Computed values

compound	symmetry	system	functional	remark	result
α-cristobalite SiO2(101) surface with 4.9 single silanols/nm²	-	etch step (*O)3GeF + HF(g) → (*O)2GeF2 + *OH (HF breaking the Ge-O back bond; Ge in place of the reacting Si atom), 1.63 nm² cell	HSE06-D3(BJ)//r2SCAN+rVV10	not checked against measurements	adsorption energy before reaction (negative if bound) -0.62 eV; reaction energy (from the separated reactants to the product) -0.13 eV; reaction energy (from the separated reactants to the product, at the best site found) -0.19 eV
elementary step Ir(CH2CHCH2)(CO)* → Ir(CH2CHCH2)* + CO* on IrAl(110) with mixed Al/Ir termination	-	-	harmonic transition-state theory on RPBE//rev-vdW-DF2	-	log10 of the forward rate constant in s⁻¹ (200 °C) 6.3; log10 of the forward rate constant in s⁻¹ (300 °C) 7.4; log10 of the forward rate constant in s⁻¹ (400 °C) 8.1; log10 of the backward rate constant in s⁻¹ (300 °C, per site at unit coverages) 6.1
hexagonal GaN	-	F_N-Li_Ga complex, in its lowest form at each charge	HSEsol	not checked against measurements	relaxation volume (charge 0) 3.8 Å³; slope of the formation energy with tensile biaxial strain in the (001) plane (charge 0) -87 meV/%; slope of the formation energy with tensile strain under uniaxial stress along [100] (charge 0, minimum over orientations) -29 meV/%; slope of the formation energy with tensile strain under uniaxial stress along [100] (charge 0, maximum over orientations) -29 meV/%
the first intermediate in the aqueous cleavage of the Si-O bond of SiF3-OAs(OH)2 (a cluster model of arsenic-doped oxide) by water (helped by H3PO4)	-	3 further explicit waters, etchant at 1 mol/L, associative path; at this point: adduct	B3LYP-D4/C-PCM	-	Si-O distance (bond to the leaving group) 1.643 Å
MoSi2	I4/mmm	Co_Si center	r2SCAN	not checked against measurements	formation energy relative to that of Co's most stable site (extreme Mo-rich limit, where a native defect costs no energy) 0.00 eV; formation energy relative to that of Co's most stable site (extreme Si-rich limit, where a native defect costs no energy) 5.19 eV; formation energy relative to that of Co's most stable site (chemical potentials midway between their two extremes) 0.77 eV
decomposition of surface-bound CH2C(C)C(C)CH2 to 2 surface-bound CH2CC fragments on the Ru(10-15) facet	-	-	harmonic transition-state theory on optB88-vdW//rev-vdW-DF2	the same calculation in rev-vdW-DF2 missed its lab check on barriers	log10 of the forward rate constant in s⁻¹ (200 °C) 4.5; log10 of the forward rate constant in s⁻¹ (300 °C) 6.1; log10 of the forward rate constant in s⁻¹ (400 °C) 7.2; log10 of the backward rate constant in s⁻¹ (300 °C, per site at unit coverages) 0.6
bcc Ta(110) / C54 TiSi2(001) junction	-	listed from the bottom up, matched at 10:4 surface cells, strained by up to 0.9%, each crystal's close-packed rows turned from the last one's by 4°, with a the shortest axis and c the longest	LAK + Landauer transport	the same calculation in r2SCAN missed its lab check on sharp joins of pure metals; an idealized interface	specific resistance 1.60 fΩ m²; mean electron reflection probability (incident from the lower Ta) 78.3 %; mean electron reflection probability (incident from the upper TiSi2) 34.6 %; Landauer conductance per area 0.3526 ×10¹⁵ S/m²
zinc-blende GaAs	F-43m	Sb on Ga's site	r2SCAN	-	Bader charge of the Sb atom (defect charge +2) 0.59 e; Bader charge of the Sb atom (defect charge +1) 0.58 e; Bader charge of the Sb atom (defect charge 0) 0.56 e
a free-standing (-111) film of 5 cation layers cut from monoclinic (P21/c) ZrO2	-	with 4 × (O replaced by NH) on each face per 44 Å² cell	one-shot HSE06 on r2SCAN+rVV10 orbitals and geometries	not checked against measurements; sensitive to the arrangement of H; the k-mesh can miss a band edge	electron affinity (from the bulk band edge, mean of both faces) 0.87 eV
isolated system of one neutral lithium atom and one neutral strontium atom	-	lowest electronic state found, spin-unrestricted	scalar-relativistic r2SCAN	-	expectation value of S² (1.4 Å apart) 3.75; expectation value of S² (1.5 Å apart) 3.75; expectation value of S² (1.6 Å apart) 3.75; expectation value of S² (1.8 Å apart) 0.96; expectation value of S² (2 Å apart) 0.97; expectation value of S² (2.2 Å apart) 0.98
an isolated pair of neutral V and Pt atoms	-	lowest electronic state found, spin-unrestricted	scalar-relativistic r2SCAN	-	net number of unpaired spins (0.7 Å apart) 3; net number of unpaired spins (0.8 Å apart) 3; net number of unpaired spins (0.9 Å apart) 3; net number of unpaired spins (1 Å apart) 3; net number of unpaired spins (1.1 Å apart) 3; net number of unpaired spins (1.2 Å apart) 3
single Br-for-Al substitution in the surface plane of RuAl(110) with mixed Al/Ru termination	-	Br relaxes off the site	r2SCAN+rVV10 on rescaled rev-vdW-DF2 geometries	the same calculation in rev-vdW-DF2 missed its lab check on pure metals; the slab may have a lower magnetic state	substitution energy (Br taken from gaseous HBr minus ½ H2, Al returned to solid Al) 1.07 eV; segregation energy (from the like site 4.2 Å deep, negative if this site is favored) -3.65 eV
gaseous CFClI	-	name: chlorofluoroiodomethyl radical	ωB97X-D3(BJ)	-	Hirshfeld charge on the C atom 0.00 e; Hirshfeld charge on the F atom -0.06 e; Hirshfeld charge on the Cl atom 0.01 e; Hirshfeld charge on the I atom 0.06 e; Hirshfeld spin population on the C atom 0.61; Hirshfeld spin population on the F atom 0.10
CH3CHCHC adsorbed on the N/Ti termination of TiN(100)	-	-	RPBE//rev-vdW-DF2	the same calculation in rev-vdW-DF2 missed its lab check	formation energy (against CH4(g) and H2(g)) 6.33 eV
ferroelectric Pca21-phase HfO2 with uncompensated V_O (6.25% of O sites)	-	stress-free, Hf32O60 cell	r2SCAN	not checked against measurements	Hill bulk modulus 202 GPa; Hill shear modulus 113 GPa
low-density a-InGaZnO4 (ρ = 5.53 g/cm³)	-	O atom (bonded to 2 In and 2 Zn; 2.98 Å from the defect) at interstitial H (charge -1; as H on metal; nearest metals Zn at 1.7 Å, Zn at 1.9 Å, Zn at 2.1 Å, Ga at 2.7 Å and Zn at 2.7 Å)	LAK on r2SCAN geometries	such values missed their lab check; a learned potential made the glass; usually not the lowest form at this charge	quadrupole coupling C_Q of ¹⁷O 3.37 MHz
β-Si3N4(0001) with surface group densities of 6.0 nm⁻² for NH2 and 6.0 nm⁻² for NH	-	etch step (*N)2(*NH)HfF + H2O(g) → (*N)2HfF(OH)···*NH2 (H2O adding across the Hf-N back bond (to *NH); Hf in place of the reacting Si atom; the site also has a dative bond to *NH), 1.50 nm² cell	r2SCAN+rVV10	-	zero-point correction to the activation barrier (from the adsorbed state) -0.10 eV; zero-point correction to the transition-state energy (relative to the separated reactants) 0.04 eV; zero-point correction to the adsorption energy before reaction 0.14 eV; zero-point correction to the reaction energy (from the separated reactants to the product) 0.15 eV
Ta(NMe2)5 adsorbed on hydroxylated anatase TiO2(001), with 4.7 terminal OH per nm²	-	coverage 0.78 per nm², reacted: TaC10H31N5 (with H from the surface, on O)	r2SCAN+rVV10	not checked against measurements; the real surface's reconstruction is left out; other products may be lower	reactive adsorption energy from the gas (negative if exothermic) -1.96 eV
first transition state in the aqueous cleavage of the Sn-O bond of Sn(OH)3-OZn(OH)(H2O)2 (a cluster model of an oxide of In, Ga, Zn or Sn, such as IGZO or ITO) by HF	-	3 further explicit waters, etchant at 1 mol/L, a path on which the metal first binds the new group; at this point: Sn-F forms	ωB97M-V/SMD//B3LYP-D4	-	Sn-O Wiberg bond order (bond to the leaving group) 0.47; intrinsic atomic orbital charge on the central Sn 1.95 e; intrinsic atomic orbital charge on the leaving O -0.99 e; Sn-F Wiberg bond order (forming bond) 0.07
gas-phase reaction InMe3(py) → InMe3 + pyridine	-	py: pyridine	CCSD(T)//PBE0-D3(BJ)	-	bond dissociation enthalpy at 298 K 74.5 kJ/mol
the reaction CHCHO* → C2H2* + O* on Mo(321)	-	-	harmonic transition-state theory on RPBE//rev-vdW-DF2	-	log10 of the forward rate constant in s⁻¹ (200 °C) 8.6; log10 of the forward rate constant in s⁻¹ (300 °C) 9.4; log10 of the forward rate constant in s⁻¹ (400 °C) 9.9; log10 of the backward rate constant in s⁻¹ (300 °C, per site at unit coverages) -6.5
α-Al2O3	-	Ni_Al center, charge +1, atom: O with 3 Al at 1.88 to 2.00 Å and 1 Ni at 1.90 Å, 1.9 Å from the defect	PBEsol ΔSCF on r2SCAN geometries	such values missed their lab check	core-level O 1s binding-energy shift (relative to the perfect crystal) 0.50 eV
isolated system of one neutral bromine atom and one neutral tellurium atom	-	lowest electronic state found, the interaction energy over the bare nuclei's repulsion	scalar-relativistic r2SCAN	not checked against measurements	screening function (2.2 Å apart) -0.000155; screening function (2.4 Å apart) -0.000230
Si(111) with one H on each top Si atom	-	etch step (*Si)3SiF + HF(g) + NH3(g) → (*Si)2SiF2 + *SiH + NH3(g) (HF breaking the Si-Si back bond, with NH3 as the proton's relay), 1.15 nm² cell	r2SCAN+rVV10	the saddle covers only a later part of the step	zero-point correction to the activation barrier (from the adsorbed state) -0.09 eV; zero-point correction to the transition-state energy (relative to the separated reactants) 0.07 eV